Task: estimate the PBE result for HfZrSiGe (Pmm2).
Answer: computed Eg 0.00 eV

Q: What does GW (G₀W₀@PBE) give for cubic rubidium lead bromide (Pm-3m) (under 6 GPa pressure)?
A: The computed Eg is 1.58 eV.